At the an optimally tuned hybrid (PBE-based) level, β-trilithium nitride shows a calculated energy difference ΔE$_g$ between the smallest direct and fundamental band gaps using the optimally tuned (OT) hybrid of 1.05 eV, an optimally tuned α$_{SR}$ of 22.7 % and a spread Ω of the Wannier function used in the optimal tuning of 1.62 Å².
At the an optimally tuned hybrid (PBE-based, with a spin-orbit correction) level, half-Heusler ZrIrSb shows a calculated energy difference ΔE$_g$ between the smallest direct and fundamental band gaps using the optimally tuned (OT) hybrid of 0.40 eV.
According to an optimally tuned hybrid (PBE-based, with a spin-orbit correction), YGaGeO$_5$ [Pbam] has a calculated energy difference ΔE$_g$ between the smallest direct and fundamental band gaps using the optimally tuned (OT) hybrid of 0.01 eV.